At the harmonic transition-state theory on RPBE//rev-vdW-DF2 level, SiHCl3(ad) → SiCl3(ad) + H(ad) on Ni/Si-terminated NiSi(111) precovered with 7.8 × 10¹⁴ Ni atoms/cm² (A = 1.16 nm²) (remark: no saddle, as the path falls straight to the products; may be too fast, as any rise to the separated fragments isn't counted) shows a log10 of the reaction probability per gas-surface collision at 300 °C of -0.6.
At the harmonic transition-state theory on r²SCAN+rVV10//rev-vdW-DF2 level, the dissociation of adsorbed HCHO into adsorbed HCO and H on O-precovered Mo(110) (10.7 O atoms per nm²) (A = 1.12 nm²) (remark: the same calculation in rev-vdW-DF2 missed its lab check on clean surfaces' barriers; the layer has a lower arrangement that the search missed; any barrier to entering the layer is left out) shows a common logarithm of the reaction probability per surface collision from the gas phase at 300 °C, layer blocking not included of 0.0.
At the harmonic transition-state theory on RPBE//rev-vdW-DF2 level, Cl elimination from adsorbed SiHCl3 to adsorbed SiHCl2 on Si-terminated NiSi2(111) already carrying 8.7 Cl/nm² (A = 1.15 nm²) (remark: the barrier may be too high, as the path starts above the reactants' lowest state; the surface itself rearranges; the layer rearranges into a higher form than its reference, and a lower one may exist) shows a common logarithm of the reaction probability per surface collision from the gas phase at 300 °C, layer blocking not included of -44.7.
At the harmonic transition-state theory on rev-vdW-DF2 level, the reaction Co(CH2CHCH2)(CO)3* → Co(CO)3* + CH2CHCH2* on Co/Si-terminated CoSi(100) precovered with 5.1 I per nm² (A = 1.56 nm²) (remark: this method missed its lab check on clean surfaces' barriers; any barrier to entering the layer is left out; may be too fast, as any rise to the separated fragments isn't counted) shows a common logarithm of the reaction probability per surface collision from the gas phase at 300 °C, layer blocking not included of -9.3.
According to harmonic transition-state theory on r²SCAN+rVV10//rev-vdW-DF2, bond cleavage in SiH2I2* forming SiH2I* + I* on Si-terminated tetragonal WSi2(112) after preadsorption of 5.6 I atoms nm⁻² (A = 1.24 nm²) (remark: the same calculation in rev-vdW-DF2 missed its lab check on clean surfaces' barriers; the layer has a lower arrangement that the search missed; the surface itself rearranges; the layer rearranges into a higher form than its reference, and a lower one may exist; may include a further rebuilding of the surface) has a common logarithm of the reaction probability per surface collision from the gas phase at 300 °C, layer blocking not included of -15.2.
According to harmonic transition-state theory on r²SCAN+rVV10//rev-vdW-DF2, the surface reaction CpAl(CH3CH(CH2)CH3)2(ads) → CpAl(CH3CH(CH2)CH3)(ads) + CH3CH(CH2)CH3(ads) on Al/Ru-terminated RuAl(110) (remark: the same calculation in rev-vdW-DF2 missed its lab check on barriers; the barrier may be too low, as DFT didn't follow the whole path; the slab's lower magnetic state isn't used) has a log10 of the reaction probability per gas-surface collision at 300 °C of 0.0.
At the harmonic transition-state theory on RPBE//rev-vdW-DF2 level, the reaction Rh(C2H4)2(acac)* → Rh(C2H4)(acac)* + C2H4* on Rh(111) precovered with 6.4 CH3 per nm² (1.57 nm² cell, acac: acetylacetonate) (remark: a lower path may have been missed; DFT didn't follow the whole path; may be too fast, as any rise to the separated fragments isn't counted) shows a common logarithm of the reaction probability per surface collision from the gas phase at 300 °C, layer blocking not included of -39.3.
At the harmonic transition-state theory on RPBE//rev-vdW-DF2 level, Si2Cl6* → SiCl2SiCl3* + Cl* on the Si-terminated CoSi2(111) surface with 0.7 iPr-DAD/nm² preadsorbed (1.49 nm² cell, iPr-dad: 1,4-diisopropyl-1,4-diazabutadiene) (remark: may be too fast, as any rise to the separated fragments isn't counted) shows a common logarithm of the reaction probability per surface collision from the gas phase at 300 °C, layer blocking not included of -21.9.